DFT results

With rev-vdW-DF2, we obtain for the surface reaction SiH4_ads → SiH3_ads + H_ads on Mo(321) with 10.8 × 10¹⁴ cm⁻² of preadsorbed F (1.11 nm² cell) (remark: this method missed its lab check on clean surfaces' barriers; the layer rearranges into a higher form than its reference, and a lower one may exist; the saddle has no imaginary mode on a rigid slab) an activation energy of the reverse reaction from the separately adsorbed products of 0.40 eV.